1. a-In-Zn-O (cation ratio In:Zn = 5:1), O atom (neighbours In at 2.13 Å (which has 5 O), In at 2.16 Å (5 O), In at 2.28 Å (6 O), In at 2.38 Å (5 O); 2.61 Å from the defect) at interstitial H (charge -1; as H on metal; nearest metals In at 1.9 Å, In at 1.9 Å, In at 2.3 Å, In at 3.0 Å and Zn at 3.6 Å): LAK ΔSCF on r²SCAN geometries (remark: not checked against measurements; a learned potential made the glass; usually not the lowest form at this charge; without the cell's charged background, about 0.2 eV higher per unit of positive charge) O 1s core-level binding energy shift relative to the O average in the defect-free film -0.43 eV
2. a-In-Ga-O (cation ratio In:Ga = 1:5), O atom (bonded to 3 Ga at 1.87 to 1.92 Å), defect-free, quenched sample 7: r²SCAN with semicore states (remark: such values missed their lab check; a learned potential made the glass) ¹⁷O C_Q 5.64 MHz
3. a-Ga-Zn-O (cation ratio Ga:Zn = 5:1), O atom (bonded to 2 Ga and 1 Zn; 3.09 Å from the defect) at interstitial H (charge -1; as a hydroxyl; nearest metals Zn at 2.2 Å, Ga at 2.6 Å, Ga at 2.7 Å, Ga at 2.8 Å and Ga at 2.9 Å): r²SCAN (remark: not checked against measurements; a learned potential made the glass; metals trap two of the electrons; includes a lasting rearrangement of the glass; without the cell's charged background, about 0.2 eV higher per unit of positive charge; with the core hole its sign may differ) initial-state chemical shift of the O 1s binding energy from its mean in the defect-free film -0.10 eV, initial-state oxygen 1s core-electron binding energy minus that of the same atom without the defect -0.05 eV
4. bare Cu(111), C atom (in C8H13Pt; bonded to 3 C and Pt) of the adsorbed product of the step Pt(MeCp)Me3 → Pt(MeCp)Me2* + Me*, coverage 1.14 per nm²: RPBE ΔSCF on r²SCAN+rVV10 geometries (remark: not checked against measurements; the product may have lower forms) core-level C 1s binding-energy shift (relative to C bonded to 3 C and Pt in gaseous Pt(MeCp)Me3, after adding the adsorbate-free surface's work function) -0.88 eV
5. hydrogen diffusion along the Σ11 (113)[1-10] symmetric tilt grain boundary in face-centered cubic silver: RPBE (remark: the same calculation in r2SCAN missed its lab check) solute segregation energy from the preferred site in bulk silver (negative for binding) -0.06 eV
6. CuCl surface with (110) orientation, top Cu atom (originally bonded to 3 Cl) carrying 1 acac (the surface has 1 Cl fewer), 1.60 nm² cell: r²SCAN+rVV10 (remark: the whole slab distorted, so it may not be the real surface) atomic charge of Cu from Bader analysis 0.70 e, total Bader charge of the ligands -0.72 e, displacement of the Cu atom away from the surface 0.09 Å, shortest bond distance from the Cu atom to the surface 2.24 Å, residual coordination number of the Cu atom to the surface 2
7. wurtzite ZnO doped with Zr (4.17% of cation sites), charge-compensated by cation vacancies (4.17% of cation sites), stress-free, one quasi-random Zn44Zr2O48 cell: HSE06 (remark: not checked against measurements) a-axis lattice parameter 3.271 Å, unit-cell dimension along the c axis 5.184 Å
8. Mg at the Ir(111)/TaN(0001) coincidence interface with Ta-terminated WC-type TaN, one solute atom per 1.02 nm², matched at 16:13 surface cells, rotated by 13.9°, TaN strained by 2.7% and 2.7%: PBEsol (remark: not checked against measurements; an idealized interface, with no sites tried inside the TaN) solute segregation energy to the lowest-energy site from a substitutional site in bulk Ir (negative if bound) -0.20 eV
9. clean Mo(110), band of the antisymmetric deformation of CH3 bonded to three Mo (the higher in wavenumber of 2 such; one mode per cell) at the reacting site after the step AlMe2(OiPr) → AlMe(OiPr)* + Me*, 1.1 nm² cell: rev-vdW-DF2 (remark: not checked against measurements; the product may have lower forms) IR intensity per cell from the dynamic dipole normal to the surface 0.0 km/mol
10. bimolecular gas-phase abstraction step GeH3 + HfF4 → GeH3F + HfF3: ωB97X-D3(BJ) entropy of the doublet transition state relative to the separated reactants at 298 K and 1 bar -134.0 J/(mol K), vibrational zero-point component of Δ‡H on the doublet PES referenced to the separated reactants 9.2 kJ/mol
11. a bilayer of GaSe-type GaInS2 (S-In-Ga-S from the bottom) on HfSe2 in AbC CbbC stacking, sites lettered from the bottom, anions in capitals, strained to a common lattice: optB86b-vdW (remark: not checked against measurements; sensitive to the choice of valence shells) energy relative to AbC AccA stacking 75.82 meV per unit cell, interlayer separation measured between the facing planes of atoms 3.612 Å
12. (111)-oriented aluminum with 29.0 × 10¹⁴ fluorine atoms/cm² added to its bare surface, recoil ejection of F from the surface, kick along the outward normal to the F atom, which has 2 F-Al bonds to the surface and is outermost, 0.83 nm² cell at 0 K, one trajectory after a recoil of 10.41 eV: r²SCAN molecular dynamics (remark: the fragment may still share charge with the slab where its flight was stopped) normal translational energy En of F at time 5.35 fs 9.08 eV, normal translational energy En of F at time 11.3 fs 6.84 eV, normal translational energy En of F at time 16.98 fs 5.23 eV, normal translational energy En of F at time 24.87 fs 3.82 eV, normal translational energy En of F at time 34.03 fs 2.87 eV, normal translational energy En of F at time 42.61 fs 2.36 eV